formula & case & functional & remark & site-averaged oxygen 1s core-electron binding energy shift (ΔCEBE) for the 3 sites bonded to 2 indium and 2 zinc atoms, relative to the oxygen mean in the defect-free film [eV] & mean shift in O 1s core-electron binding energy (ΔCEBE) across the 4 sites whose first coordination shell is 3 In, measured from the O average in the defect-free film [eV] & mean O 1s core-level binding-energy shift over the 3 sites bonded to 1 In, 1 Ga and 1 Zn (relative to the O mean in the defect-free film) [eV] \\
\hline
InGaZnO4 (amorphous, quench rate = 270 K/ps) & O atom (of those within 4 Å) whose 1s level changes most at an O vacancy (charge 0) & LAK ΔSCF on r2SCAN geometries & not checked against measurements; a learned potential made the glass; some sites may ionize in a larger cell; some sites aren't minima in HSE06; some sites include a lasting rearrangement of the glass & -0.40 & -0.78 & 0.17 \\